DFT results

When the Hg impurity in Al₁₁Ga₂₁In₄N₃₆ is calculated with HSE06 configuration-coordinate curves (equal parabolas), with PBE+U band edges corrected to HSE06, the energy barrier for hole capture is 0.393 eV.